Computed values

According to SevenNet-0 (machine-learned potential), ScIn3O6 [R3] has a compression modulus of 156 GPa.
According to DFT-LDA, trigonal Sn3STe5 [P3m1] has a density of states within about 0.2 eV of the Fermi energy of 0.529 states/eV per atom.